Computed values

## Pmmn Cu3Al(100) with a flat, clean surface, primitive surface cell, with the a axis shorter than b
r²SCAN results
remark: not checked against measurements
interband reflection probability of electrons: 0.13